Computed values

At the r²SCAN level, monoclinic CuAu4Sn [C2/m] (remark: doubtful: the cell and its end members may not have kept one structure) shows an alloy formation enthalpy from the C2/m parent compounds Cu5Sn and Au5Sn of -25.28 meV atom⁻¹.

At the r²SCAN level, monoclinic Cu3Au2Sn [C2/m] (remark: doubtful: the cell and its end members may not have kept one structure) shows an alloy formation enthalpy from the C2/m parent compounds Cu5Sn and Au5Sn of -27.63 meV atom⁻¹.